VMn3Ge2C2 (space group P3m1) | PET-OMat-S (machine-learned potential) | atomic volume: 11.4 A^3/atom
lithium metastannate (space group No. 65), uniaxial strain ε = -1.2% along [100] | r2SCAN | atomic volume: 10.3 A^3/atom
Sr6SiGeO2 (space group Imm2), at 1.5 GPa | PET-OMAD-S (machine-learned potential) | atomic volume: 24.2 A^3/atom
CsRbLi₄BiSb (space group No. 25), under 8 GPa pressure | PBEsol | atomic volume: 23.1 A^3/atom